DFT results

Task: estimate the r2SCAN ΔSCF on r2SCAN+rVV10 geometries result for a Zr atom (in C9H17N2O3Zr; bonded to 2 N and 5 C, and to 2 O of the surface) of the adsorbed product of the step O-Zr(C5H5)(NMe2)2* + O3 → O-Zr(C5H5)(NMe2)(NMeCH2-OOOH)* (earlier: ZrCp(NMe2)3 binds at O-H and loses NMe2 as HNMe2) on hydroxylated m-ZrO₂(1̄11) at a bridging OH coverage of 4.5 nm⁻² (adsorbed at a surface density of 0.75 × 10¹⁴ per cm²) (remark: its lab check passed, but had no case like this; the product may have lower forms; less sure for a transition metal in a compound).
Answer: XPS chemical shift of Zr 3d5/2 from the substrate component -0.37 eV, Zr 3d5/2 CLS in the initial-state approximation, relative to the substrate peak -0.15 eV and screening component of the substrate-referenced zirconium 3d5/2 binding-energy shift -0.22 eV